Computed values

| formula | symmetry | system | method | result | measured |
|---|---|---|---|---|---|
| BaPdO2 | P4/mmm, No. 123 | - | HSE06 | mass per unit volume 7.25 g/cm³ | - |
| La2MgVO6 | R-3, No. 148 | - | r2SCAN+U | mass per unit volume 6.26 g/cm³; energy relative to competing phases -22 meV/atom | - |
| NaBrF2 | I-42d, No. 122 | - | r²SCAN | mass per unit volume 3.51 g/cm³; energy relative to competing phases 49 meV/atom; atomisation energy per atom 2.81 eV per atom | - |
| SrLuCuTe3 | Cmcm, No. 63 | - | r2SCAN+rVV10 | mass per unit volume 6.87 g/cm³; energy relative to competing phases -11 meV/atom; atomisation energy per atom 4.39 eV per atom | - |
| CoAsTe | Pmn21, No. 31 | - | PBE | mass per unit volume 7.73 g/cm³; energy relative to competing phases 15 meV/atom; atomisation energy per atom 3.71 eV per atom; electronic density of states at the Fermi level N(EF) 0.26 per eV per atom | - |
| Mn2FeSe4 | Fd-3m, No. 227 | - | r²SCAN | mass per unit volume 5.38 g/cm³; energy relative to competing phases -30 meV/atom; atomisation energy per atom 3.74 eV per atom; electronic density of states at the Fermi level N(EF) 0.35 per eV per atom | - |
| CoPdF6 | R-3, No. 148 | - | r2SCAN+U | mass per unit volume 4.80 g/cm³; energy relative to competing phases -23 meV/atom | - |
| tetragonal Rb2KScF6 | - | - | r²SCAN | mass per unit volume 3.38 g/cm³; energy relative to competing phases -14 meV/atom | - |
| GdPt4Hg | F-43m, No. 216 | - | r²SCAN | mass per unit volume 17.26 g/cm³; energy relative to competing phases -86 meV/atom; atomisation energy per atom 5.35 eV per atom; electronic density of states at the Fermi level N(EF) 0.31 per eV per atom | - |
| NpPt2GeSi | P4/nmm | - | r²SCAN | mass per unit volume 13.29 g/cm³; energy relative to competing phases 27 meV/atom; atomisation energy per atom 5.77 eV per atom; electronic density of states at the Fermi level N(EF) 0.50 per eV per atom | - |
| NbMo3Re3 | P-6m2, No. 187 | - | r2SCAN+rVV10 | mass per unit volume 13.99 g/cm³; energy relative to competing phases 117 meV/atom; atomisation energy per atom 6.97 eV per atom; electronic density of states at the Fermi level N(EF) 0.86 per eV per atom | - |
| UMnAl | Imma | - | r²SCAN | mass per unit volume 10.20 g/cm³; atomisation energy per atom 4.25 eV per atom | UMnAl (MgZn2 type (C14), P63/mmc): density = 10.58 g/cm³ (X-ray density) |
| LaCoO3 | C2/c, No. 15 | - | r2SCAN+U | mass per unit volume 7.31 g/cm³; energy relative to competing phases -29 meV/atom | LaCoO3 (R-3c): density = 7280 kg/m³ (298 K, from lattice constants) |
| SrCu2Sn2 | C2/m, No. 12 | - | r²SCAN | mass per unit volume 6.72 g/cm³; energy relative to competing phases -2 meV/atom; atomisation energy per atom 3.60 eV per atom; electronic density of states at the Fermi level N(EF) 0.37 per eV per atom | - |
| Cr2TiNbO8 | Imm2, No. 44 | - | r2SCAN+U | mass per unit volume 4.95 g/cm³; energy relative to competing phases 33 meV/atom | - |
| NiFeO2F | Pnma | - | r2SCAN+rVV10 | mass per unit volume 5.29 g/cm³; energy relative to competing phases 128 meV/atom; atomisation energy per atom 4.97 eV per atom | - |
| LuRh2B2 | Fddd, No. 70 | - | r²SCAN | mass per unit volume 9.59 g/cm³; atomisation energy per atom 6.22 eV per atom; electronic density of states at the Fermi level N(EF) 0.355 per eV per atom | - |
| Mg2MnH7 | P42nm | - | r²SCAN | mass per unit volume 2.52 g/cm³; energy relative to competing phases -5 meV/atom; atomisation energy per atom 2.52 eV per atom | - |
| VSb2 | I4/mcm | - | PBEsol | mass per unit volume 8.36 g/cm³; electronic density of states at the Fermi level N(EF) 0.89 per eV per atom | - |
| H6Si2O | P21, No. 4 | - | r2SCAN+D4 | mass per unit volume 1.24 g/cm³; energy relative to competing phases 55 meV/atom | - |
| Mo3Te3Br | R-3, No. 148 | - | r2SCAN+rVV10 | mass per unit volume 6.88 g/cm³; energy relative to competing phases 7 meV/atom; atomisation energy per atom 4.24 eV per atom | - |
| Hf2Si2AsTe | P4/nmm | no spin | r²SCAN | mass per unit volume 8.91 g/cm³; atomisation energy per atom 5.27 eV per atom; electronic density of states at the Fermi level N(EF) 0.297 per eV per atom | - |
| CsAgI2 | I4/mcm | - | r2SCAN+rVV10 | mass per unit volume 5.33 g/cm³; energy relative to competing phases 6 meV/atom; atomisation energy per atom 2.75 eV per atom | - |
| Lu2Ni8Be9 | R-3m | - | r²SCAN | mass per unit volume 7.45 g/cm³; atomisation energy per atom 4.56 eV per atom; electronic density of states at the Fermi level N(EF) 0.49 per eV per atom | - |